DFT results

When a (110) film of TmTl (about 11 Å thick, with Hg for the outermost Tl) is calculated with HSE12s, the theoretical electronic band gap is 0.00 eV.
We ran r2SCANh on KB2BiO6 in P-1 and found that its theoretical electronic band gap is 3.08 eV.
We ran DFT-HSE06 on a (110)-oriented surface of HfNH in F-43m (10.4 Å slab) and found that its theoretical electronic band gap is 2.82 eV.
We ran DFT-HSE06 on Sr2ZrMnO6 in Fm-3m (remark: not the ground state) and found that its theoretical electronic band gap is 3.43 eV.
We ran vdW-DF3-opt1 on a (110)-oriented surface of ScZr4Cu in P4/mmm (8.9 Å slab) and found that its theoretical electronic band gap is 0.00 eV.
We ran DFT-HSE06 on a (100)-oriented surface of BaAuNiSn2 in P4/nmm (4.7 Å slab) and found that its theoretical electronic band gap is 0.00 eV.
We ran DFT-HSE06 on the (100) surface of Ti8Si in I4/mmm (17.2 Å film) and found that its theoretical electronic band gap is 0.00 eV.
When a film with its surfaces parallel to the (10-10) planes of Zr8NO2 (~12 Å thick, indexed on the ordered crystal's axes, outermost O replaced by S) is calculated with HSEsol, the theoretical electronic band gap is 0.00 eV.
We ran DFT-HSE06 on a (001)-oriented surface of SrCa2Te3 in Immm (6.8 Å slab) and found that its theoretical electronic band gap is 1.49 eV.
When AlNbO4 in C2/c is calculated with DFT-HSE06, the theoretical electronic band gap is 4.31 eV.
When HfNb2CN2 in I4mm is calculated with DFT-PBEsol, the theoretical electronic band gap is 0.00 eV.
When HgZn2S2Se in R3m is calculated with DFT-HSE06, the theoretical electronic band gap is 1.02 eV.
We ran HISS on PdPb2 in I4/mcm and found that its theoretical electronic band gap is 0.00 eV. When it is measured, the band gap is 0 eV (C16, a metal, no gap).
When a (001)-oriented surface of VMo11 in Immm (6.6 Å slab) is calculated with HSEsol, the theoretical electronic band gap is 0.00 eV.
When Ti3Rh4Pd in P4/mmm is calculated with WC, the theoretical electronic band gap is 0.00 eV.
We ran HSEsol on a (110)-oriented surface of SrAuP in P2_13 (9.3 Å slab) and found that its theoretical electronic band gap is 1.01 eV.
We ran DFT (LDA) on the (001) surface of Ti4Mo3 in C2/m (10.4 Å film) and found that its theoretical electronic band gap is 0.00 eV.
When a (110)-oriented surface of MgTiTa in P4/nmm (9.2 Å slab) is calculated with HSEsol, the theoretical electronic band gap is 0.00 eV.
We ran DFT-HSE06 on Cu8Al in I4/mmm and found that its theoretical electronic band gap is 0.00 eV.
When Hf3FeRh2 in P4/mmm is calculated with PBEsol+DMFT, the theoretical electronic band gap is 0.00 eV.
When a (10-10)-oriented surface of LaIrSb in P-62m (19.4 Å slab) is calculated with DFT-HSE06, the theoretical electronic band gap is 0.00 eV.
We ran DFT-HSE06 on a (101)-oriented surface of Ba3Mg2 in P4/mmm (4.2 Å slab) and found that its theoretical electronic band gap is 0.00 eV.
We ran DFT-PBEsol on a (100)-oriented surface of Rb2PtAs2 in Cmcm (6.6 Å slab) and found that its theoretical electronic band gap is 0.24 eV.
When the (11-20) surface of Mn2Co2SiGe in P-6m2 (4.0 Å film) is calculated with vdW-DF2, the theoretical electronic band gap is 0.00 eV.